Computed values

* CdInSbTe [R3m, no. 160]: the study of doping limits (r²SCAN+rVV10, against HSE06's band edges) n-type doping limit below the conduction-band bottom -0.263 eV
* Mg2VN3 [Cmc21, no. 36]: the study of doping limits (r²SCAN+rVV10, against HSE06's band edges) n-type doping limit below the conduction-band bottom -0.31 eV, p-type doping limit above the valence-band top 0.99 eV
* BiMgO3 [R3, no. 146]: the study of doping limits (r²SCAN, against HSE06's band edges) n-type doping limit below the conduction-band bottom 1.34 eV, p-type doping limit above the valence-band top 0.65 eV
* diamond cubic Si [Fd-3m]: the study of doping limits (r²SCAN, against HSE06's band edges) n-type doping limit below the conduction-band bottom -1.27 eV, p-type doping limit above the valence-band top -1.36 eV, lower doping limit -1.36 eV
* langasite-type La3Ga5SnO14: the study of doping limits (r²SCAN, against HSE06's band edges) n-type doping limit below the conduction-band bottom 1.31 eV, p-type doping limit above the valence-band top 1.79 eV
* ordered In0.5Al0.5P [P-4m2, no. 115]: the study of doping limits (r²SCAN, against HSE06's band edges) n-type doping limit below the conduction-band bottom -0.26 eV, p-type doping limit above the valence-band top -0.17 eV, lower doping limit -0.26 eV
* ordered Mg0.5Cd0.5Te0.75S0.25 [C2, no. 5]: the study of doping limits (r²SCAN+rVV10, against HSE06's band edges) n-type doping limit below the conduction-band bottom -0.136 eV, p-type doping limit above the valence-band top 0.16 eV
* Ag2Al2Se3S [C2]: the study of doping limits (r²SCAN, against HSE06's band edges) n-type doping limit below the conduction-band bottom 0.88 eV, p-type doping limit above the valence-band top -0.04 eV
* NaBeSb [P63/mmc, no. 194]: the study of doping limits (r²SCAN, against HSE06's band edges) n-type doping limit below the conduction-band bottom -0.03 eV, p-type doping limit above the valence-band top -0.41 eV
* Bi3InSn2Se8 [C2/m]: the study of doping limits (r²SCAN+rVV10, against HSE06's band edges) n-type doping limit below the conduction-band bottom -0.03 eV, p-type doping limit above the valence-band top 0.48 eV
* HgGaSbTe [R3m, no. 160]: the study of doping limits (r²SCAN+rVV10, against HSE06's band edges) n-type doping limit below the conduction-band bottom -0.34 eV, p-type doping limit above the valence-band top 0.17 eV
* olivine-type NaSmGeO4: the study of doping limits (r²SCAN, against HSE06's band edges) n-type doping limit below the conduction-band bottom 0.66 eV, p-type doping limit above the valence-band top 1.66 eV
* wurtzite-stannite Cu2MgSiSe4: the study of doping limits (r²SCAN+rVV10, against HSE06's band edges) n-type doping limit below the conduction-band bottom 1.38 eV, p-type doping limit above the valence-band top 0.01 eV
* Lu2Te3 [Fddd, no. 70]: the study of doping limits (r²SCAN, against HSE06's band edges) n-type doping limit below the conduction-band bottom -0.96 eV, p-type doping limit above the valence-band top -0.08 eV
* Na2Sn2Ge2O7 [P-3, no. 147]: the study of doping limits (r²SCAN, against HSE06's band edges) n-type doping limit below the conduction-band bottom 0.08 eV
* CaGe2O5 [P-1, no. 2]: the study of doping limits (r²SCAN, against HSE06's band edges) n-type doping limit below the conduction-band bottom 0.19 eV, p-type doping limit above the valence-band top 1.13 eV
* chalcopyrite CuBSe2 [I-42d]: the study of doping limits (r²SCAN+rVV10, against HSE06's band edges) n-type doping limit below the conduction-band bottom 1.83 eV, p-type doping limit above the valence-band top -1.05 eV, lower doping limit -1.05 eV
* CuPt-ordered GaAlAs2 [R3m]: the study of doping limits (r²SCAN+rVV10, against HSE06's band edges) n-type doping limit below the conduction-band bottom -0.26 eV, p-type doping limit above the valence-band top -0.52 eV
* wurtzite-derived Mg2SbN3: the study of doping limits (r²SCAN+rVV10, against HSE06's band edges) n-type doping limit below the conduction-band bottom -0.61 eV, p-type doping limit above the valence-band top 0.83 eV, lower doping limit -0.61 eV
* α′-Ga2S3 [Cc, no. 9]: the study of doping limits (r²SCAN+rVV10, against HSE06's band edges) n-type doping limit below the conduction-band bottom 0.25 eV, p-type doping limit above the valence-band top 0.29 eV
* TlCuZrS3 [Cmcm, no. 63]: the study of doping limits (r²SCAN+rVV10, against HSE06's band edges) n-type doping limit below the conduction-band bottom 0.00 eV, p-type doping limit above the valence-band top -0.18 eV
* Ga2SbP [P-4m2]: the study of doping limits (r²SCAN, against HSE06's band edges) n-type doping limit below the conduction-band bottom -0.42 eV, p-type doping limit above the valence-band top -0.92 eV
* SrZn2As2 [P-3m1, no. 164]: the study of doping limits (r²SCAN, against HSE06's band edges) n-type doping limit below the conduction-band bottom 0.01 eV, p-type doping limit above the valence-band top -0.95 eV
* Pb3(SeO3)2I2 [C2/c]: the study of doping limits (r²SCAN, against HSE06's band edges) n-type doping limit below the conduction-band bottom 1.47 eV